formula	symmetry	case	theory	result	expt.
BaSrB4C4	I422	-	r²SCAN	density 4.15 g/cm^3; ΔE vs. competing phases 32 meV per atom; E_coh 6.23 eV atom⁻¹	-
HfSb2	P4/nmm	-	r²SCAN	density 9.64 g/cm^3; ΔE vs. competing phases 69 meV per atom; E_coh 4.22 eV atom⁻¹; electronic DOS g(EF) 0.37 per eV per atom	-
tetragonal Pd₄PtGaAs	No. 123	-	r²SCAN	density 11.74 g/cm^3; ΔE vs. competing phases 2 meV per atom; E_coh 4.46 eV atom⁻¹; electronic DOS g(EF) 0.11 per eV per atom	-
cubic Sr₄NiHg	No. 216	-	r²SCAN	density 4.85 g/cm^3; ΔE vs. competing phases 142 meV per atom; E_coh 2.13 eV atom⁻¹; electronic DOS g(EF) 0.76 per eV per atom	-
scheelite-type lutetium orthovanadate	-	-	r²SCAN	density 7.09 g/cm^3; ΔE vs. competing phases 21 meV per atom; E_coh 6.62 eV atom⁻¹	LuVO4 (zircon-type, I41/amd): density = 6.266 g/cm³ (single crystal, 296 K, X-ray density, single-crystal X-ray diffraction)
trigonal Sb₂SiS₃F₄	No. 157	-	r²SCAN+rVV10	density 3.82 g/cm^3; E_coh 4.13 eV atom⁻¹	-
Cd2Nb2O7	Fd-3m	-	r²SCAN	density 6.19 g/cm^3; ΔE vs. competing phases 13 meV per atom; E_coh 5.52 eV atom⁻¹	density = 6.28 g/cm³ (cubic, 298 K)
orthorhombic Cs₃LaOBr₄	No. 71	-	r²SCAN	density 4.56 g/cm^3; ΔE vs. competing phases 26 meV per atom; E_coh 3.99 eV atom⁻¹	-
monoclinic KLaSnSe₄	No. 4	-	r²SCAN	density 4.49 g/cm^3; E_coh 3.98 eV atom⁻¹	-
CoTe2	Pnnm	-	GGA-PBEsol	density 8.30 g/cm^3; electronic DOS g(EF) 0.86 per eV per atom	density = 8 g/cm³ (marcasite, from X-ray cell)
post-perovskite magnesium metagermanate	-	-	r²SCAN	density 5.29 g/cm^3; ΔE vs. competing phases 140 meV per atom; E_coh 5.03 eV atom⁻¹	MgGeO3 (ilmenite, R-3): density = 4.97 g/cm³
NaHg2	P6/mmm	-	r²SCAN	density 9.68 g/cm^3; ΔE vs. competing phases -17 meV per atom; E_coh 0.94 eV atom⁻¹; electronic DOS g(EF) 0.33 per eV per atom	density = 9.94 g/cm³ (modified AlB2 type)
tetragonal ZrIn₃	No. 139	-	r²SCAN	density 8.12 g/cm^3; ΔE vs. competing phases -14 meV per atom; E_coh 3.55 eV atom⁻¹; electronic DOS g(EF) 0.28 per eV per atom	-
tetragonal ZnAl₂S₄ (zinc thioaluminate)	No. 121	-	r²SCAN	density 2.84 g/cm^3; ΔE vs. competing phases 15 meV per atom; E_coh 4.11 eV atom⁻¹	ZnAl2S4 (wurtzite, P63mc): density = 2.65 g/cm³ (direct experimental density, not x-ray)
KCdZn3P3	R3m	-	r²SCAN	density 4.32 g/cm^3; ΔE vs. competing phases 52 meV per atom; E_coh 2.39 eV atom⁻¹	-
orthorhombic CeThRu₄B₄	No. 22	-	r²SCAN	density 9.21 g/cm^3; ΔE vs. competing phases -4 meV per atom; E_coh 6.61 eV atom⁻¹; electronic DOS g(EF) 0.53 per eV per atom	-
hexagonal Na₃Li₄Zn₃Cl₁₃	No. 173	-	r²SCAN	density 2.30 g/cm^3; ΔE vs. competing phases 29 meV per atom; E_coh 3.13 eV atom⁻¹	-
cubic YCo₂H₆	No. 225	-	GGA-PBEsol	density 4.91 g/cm^3; electronic DOS g(EF) 0.30 per eV per atom	-
rhombohedral Ra₄ZrSe₆	No. 167	-	r²SCAN+rVV10	density 6.57 g/cm^3; E_coh 4.75 eV atom⁻¹	-
hexagonal SrYbIn₄	No. 187	-	r²SCAN	density 7.11 g/cm^3; ΔE vs. competing phases 10 meV per atom; E_coh 2.83 eV atom⁻¹; electronic DOS g(EF) 0.22 per eV per atom	-
orthorhombic NbTe (niobium monotelluride)	No. 59	NM calculation	r²SCAN+rVV10	density 8.64 g/cm^3; E_coh 4.82 eV atom⁻¹; electronic DOS g(EF) 0.886 per eV per atom	-
tetragonal Y₂MgPd₂	No. 127	-	GGA-PBEsol	density 6.38 g/cm^3; electronic DOS g(EF) 0.75 per eV per atom	-
tetragonal MgPdAl	No. 129	-	r²SCAN	density 4.75 g/cm^3; E_coh 3.60 eV atom⁻¹; electronic DOS g(EF) 0.463 per eV per atom	-
CdI2-type silicon disulfide	-	-	r²SCAN+rVV10	density 2.79 g/cm^3; ΔE vs. competing phases 98 meV per atom; E_coh 4.31 eV atom⁻¹	SiS2 (Ibam): cohesive energy = 4.21 eV per atom (heats of formation); SiS2 (orthorhombic, Ibam): density = 2.02 g/cm³
CsH2AsO4	Fdd2	-	r²SCAN+rVV10	density 3.67 g/cm^3; ΔE vs. competing phases -11 meV per atom; E_coh 3.99 eV atom⁻¹	CsH2AsO4 (I-42d): density = 3.53 g/cm³ (single crystal)
LuTl3	Pm-3m	-	r²SCAN	density 12.67 g/cm^3; ΔE vs. competing phases 11 meV per atom; E_coh 2.81 eV atom⁻¹; electronic DOS g(EF) 0.48 per eV per atom	-
orthorhombic Sn₂SeS	No. 26	-	rev-vdW-DF2	density 5.55 g/cm^3; ΔE vs. competing phases 6 meV per atom	-
tetragonal Ca₃SnSe₄	No. 123	-	r²SCAN+rVV10	density 4.40 g/cm^3; ΔE vs. competing phases 21 meV per atom; E_coh 4.47 eV atom⁻¹	-
tetragonal NaAgO	No. 139	-	r²SCAN+rVV10	density 4.86 g/cm^3; ΔE vs. competing phases -16 meV per atom; E_coh 3.28 eV atom⁻¹	-
monoclinic Cs₄MgIBr₅	No. 9	-	r²SCAN	density 3.83 g/cm^3; ΔE vs. competing phases 21 meV per atom; E_coh 3.03 eV atom⁻¹	-
monoclinic CaHg₂O₂	No. 12	-	r²SCAN+rVV10	density 9.00 g/cm^3; E_coh 3.43 eV atom⁻¹	-
BaBeS2	I-4m2	-	r²SCAN+rVV10	density 4.24 g/cm^3; ΔE vs. competing phases 197 meV per atom; E_coh 4.71 eV atom⁻¹	-